- BaSr<sub>3</sub>Au<sub>8</sub>Al<sub>4</sub>Sn<sub>4</sub> (I4mm): MACE-MPA-0 (machine-learned potential) highest zone-centre vibration of the computed cell 271.9 cm⁻¹, energy of mixing from BaAu2AlSn and SrAu2AlSn in the P4/nmm structure 0.655 meV/atom
- lead scandium oxide (Pb<sub>3</sub>Sc<sub>4</sub>O<sub>9</sub>) (R-3m): MACE-MPA-0+D3(BJ) (machine-learned potential) highest zone-centre vibration of the computed cell 718.2 cm⁻¹